Computed values

Task: estimate the r²SCAN result for CoAl2Cu (space group P-6m2).
Answer: N(E) within ~0.2 eV of EF 0.500 states/eV per atom, average vF 4.442 10⁵ m/s, degree of spin polarisation around EF -18.63 % and largest local magnetic moment (spin contribution) 0.891 μ_B

Task: estimate the PBEsol result for TiGe2 (space group I4/mmm).
Answer: N(E) within ~0.2 eV of EF 0.647 states/eV per atom, average vF 4.442 10⁵ m/s, direction-averaged Drude plasma frequency 5.184 eV, free-carrier plasma energy in the ab plane 5.899 eV, c-axis Drude plasma frequency 3.321 eV and ρ0λ averaged over transport directions 10.66 10⁻¹⁶ Ω m²

Q: What does PBEsol give for SnTe (space group Fm-3m) (fixed GeTe cell) (remark: doubtful)?
A: The N(E) within ~0.2 eV of EF is 0.117 states/eV per atom.

Q: What does PBEsol give for NbWP2Cl2 (space group P-6m2) (remark: doubtful: the k-mesh, or the interpolation on it, may be too coarse)?
A: The N(E) within ~0.2 eV of EF is 0.543 states/eV per atom.

Q: What does r²SCAN give for ordered FeSe0.5Te0.5 (space group P-6m2)?
A: The N(E) within ~0.2 eV of EF is 0.812 states/eV per atom, the degree of spin polarisation around EF is -43.15 % and the largest local magnetic moment (spin contribution) is 2.419 μ_B.

Task: estimate the PBEsol result for Cd2CrGe2 (space group Imm2) (fixed Hg2CrGe2 cell).
Answer: N(E) within ~0.2 eV of EF 0.381 states/eV per atom, degree of spin polarisation around EF 22.60 % and largest local magnetic moment (spin contribution) 3.329 μ_B

Task: estimate the PBEsol result for RuCoNiSi6 (space group Imm2).
Answer: N(E) within ~0.2 eV of EF 0.375 states/eV per atom

Task: estimate the r²SCAN result for Ag2Cu2Al3 (space group I4mm) (biaxial ε∥ = -0.5%, (001) plane).
Answer: N(E) within ~0.2 eV of EF 0.181 states/eV per atom, strain energy 0.223 meV atom⁻¹ and mean biaxial stress (tension positive) -0.519 GPa

Q: What does PBE give for Cr2AlNbSe6 (space group R3) (biaxial ε∥ = -0.75%, (0001) plane)?
A: The N(E) within ~0.2 eV of EF is 0.323 states/eV per atom, the degree of spin polarisation around EF is -53.29 % and the largest local magnetic moment (spin contribution) is 3.068 μ_B.

Task: estimate the TPSS result for VMoN2 (space group P-6m2).
Answer: N(E) within ~0.2 eV of EF 0.412 states/eV per atom and average vF 3.685 10⁵ m/s

Q: What does LDA (VWN) give for TiPtSe4 (space group P-3m1) (biaxial ε∥ = +2%, (0001) plane)?
A: The N(E) within ~0.2 eV of EF is 0.328 states/eV per atom.

Task: estimate the r²SCAN result for Hf2Zr2NbN5 (space group I4/mmm) (biaxial ε∥ = +2%, (110) plane).
Answer: N(E) within ~0.2 eV of EF 0.298 states/eV per atom, strain energy 17.55 meV atom⁻¹ and mean biaxial stress (tension positive) 11.70 GPa

Task: estimate the PBEsol+SOC result for AgIn (space group P4/mmm) (started as Cmmm).
Answer: N(E) within ~0.2 eV of EF 0.344 states/eV per atom and average vF 12.72 10⁵ m/s

Task: estimate the r²SCAN result for 4H hexagonal Ag (under +3% shear between [0001] and [11-20]) (remark: doubtful: the differences between the cells may be largely numerical noise or rounding).
Answer: N(E) within ~0.2 eV of EF 0.264 states/eV per atom

Task: estimate the PBEsol result for AlPt2 (space group I4/mmm).
Answer: N(E) within ~0.2 eV of EF 0.372 states/eV per atom

Q: What does rev-vdW-DF2 give for TaReSe4 (space group P-6m2)?
A: The N(E) within ~0.2 eV of EF is 0.774 states/eV per atom.

Q: What does PBEsol give for WMoN2 (space group Pmm2)?
A: The N(E) within ~0.2 eV of EF is 0.510 states/eV per atom and the average vF is 5.603 10⁵ m/s.

Q: What does SCAN give for CsCl-type VFe (remark: doubtful)?
A: The N(E) within ~0.2 eV of EF is 0.865 states/eV per atom, the average vF is 4.047 10⁵ m/s, the degree of spin polarisation around EF is 7.44 % and the largest local magnetic moment (spin contribution) is 2.295 μ_B.
In the lab, it shows an ordered moment of 1.14 μB (CsCl type, ordered, for Fe, approximate, derived from sublattice moments of 80% ordered sample).

Q: What does LDA give for MoWO5 (space group I4mm)?
A: The N(E) within ~0.2 eV of EF is 0.403 states/eV per atom.

Q: What does PBE give for ordered NiSi0.25Ge0.75 (space group Pm) (biaxial ε∥ = -1%, (001) plane)?
A: The N(E) within ~0.2 eV of EF is 0.331 states/eV per atom, the strain energy is 2.004 meV atom⁻¹ and the mean biaxial stress (tension positive) is -2.356 GPa.

Q: What does PBEsol give for ZrCd (space group P4/nmm) (fixed ZrAg cell)?
A: The N(E) within ~0.2 eV of EF is 0.889 states/eV per atom and the average vF is 3.277 10⁵ m/s.

Task: estimate the PBEsol result for La2MoN2O2 (space group P-6m2).
Answer: N(E) within ~0.2 eV of EF 0.290 states/eV per atom and largest local magnetic moment (spin contribution) 0.803 μ_B

Task: estimate the WC result for SrPtSb (space group P-6m2).
Answer: N(E) within ~0.2 eV of EF 0.479 states/eV per atom and average vF 6.217 10⁵ m/s

Q: What does LAK give for LaGaGe (space group P-6m2) (remark: doubtful)?
A: The N(E) within ~0.2 eV of EF is 0.213 states/eV per atom.

Q: What does PBE give for AlRh (space group C2/m)?
A: The N(E) within ~0.2 eV of EF is 0.504 states/eV per atom, the average vF is 5.071 10⁵ m/s, the direction-averaged Drude plasma frequency is 5.421 eV and the ρ0λ averaged over transport directions is 9.950 10⁻¹⁶ Ω m².

Task: estimate the revTPSS result for NiAs-type PtSn (space group P6_3/mmc).
Answer: N(E) within ~0.2 eV of EF 0.354 states/eV per atom and average vF 9.957 10⁵ m/s

Task: estimate the LDA result for LiInOTe (space group Pmm2) (-2.25% biaxial strain in the (001) plane).
Answer: N(E) within ~0.2 eV of EF 0.285 states/eV per atom and average vF 4.710 10⁵ m/s

Task: estimate the PBE result for gamma-Fe (remark: not the ground state).
Answer: N(E) within ~0.2 eV of EF 1.482 states/eV per atom, average vF 3.764 10⁵ m/s, degree of spin polarisation around EF 13.02 %, Hill-averaged shear modulus GH 141.4 GPa, VRH Young's modulus 347.0 GPa and elastic stiffness coefficient c11 338.2 GPa
Experiment gives Fe (Fm-3m) a Young's modulus of 120 GPa (austenite (fcc), 1185 K, dynamic technique) and a C11 of 154 GPa (fcc, 1428 K). Experiment gives Fe (Im-3m) a shear modulus of 81 GPa (298 K).

Q: What does PBE give for WN (space group P6_3/mmc) (under uniaxial strain of +1.5% in the [1-100] direction)?
A: The N(E) within ~0.2 eV of EF is 0.323 states/eV per atom, the strain energy is 3.598 meV atom⁻¹ and the applied uniaxial stress (σ > 0 for tension) is 7.867 GPa.

Q: What does PBEsol give for antiperovskite La3InN (space group Pm-3m) (+2.4% biaxial strain in the (001) plane)?
A: The N(E) within ~0.2 eV of EF is 0.524 states/eV per atom, the strain energy is 13.66 meV atom⁻¹ and the mean biaxial stress (tension positive) is 3.407 GPa.

Q: What does r²SCAN give for CrSnO3 (space group R3) (remark: not the ground state)?
A: The N(E) within ~0.2 eV of EF is 0.416 states/eV per atom, the degree of spin polarisation around EF is 0.55 % and the largest local magnetic moment (spin contribution) is 2.655 μ_B.

Task: estimate the PBE result for Ba2SbTaO6 (space group P4/mmm).
Answer: N(E) within ~0.2 eV of EF 0.097 states/eV per atom